MgRh6SiAs3 in P-6m2 was studied in r2SCAN, where its unscreened plasma energy of free electrons equals 3.09 eV, its lowest plasmon equals 20.24 eV, its sunlight absorbed by an opaque piece equals 47 %, its daylight through a 10 nm film equals 26 %, its width of hyperbolic range equals 0.00 eV and its mean interband ε2 from 800 to 2500 nm equals 32.
PtSn4-type Sn4Ir was studied in r2SCAN, where its unscreened plasma energy of free electrons equals 4.39 eV, its least unscreened plasma energy over polarisations equals 3.90 eV, its lowest plasmon equals 15.07 eV, its sunlight absorbed by an opaque piece equals 40 %, its daylight through a 10 nm film equals 15 % and its width of hyperbolic range equals 0.00 eV.
Within r2SCAN, Zn2Ag2Y in I4/mmm, #139 is found to have a unscreened plasma energy of free electrons of 6.25 eV, a lowest plasmon of 10.41 eV, a plasmonic quality −ε1/ε2 at 633 nm of 2.0, a sunlight absorbed by an opaque piece of 24 %, a daylight through a 10 nm film of 47 % and a width of hyperbolic range of 0.00 eV.
Within r2SCAN, Ag3CuSr4 in Pmm2, #25 is found to have a unscreened plasma energy of free electrons of 4.25 eV, a least unscreened plasma energy over polarisations of 3.40 eV, a lowest plasmon of 4.71 eV, a width of clear window above plasmon of 0.00 eV, a plasmonic quality −ε1/ε2 at 633 nm of 0.84 and a sunlight absorbed by an opaque piece of 35 %.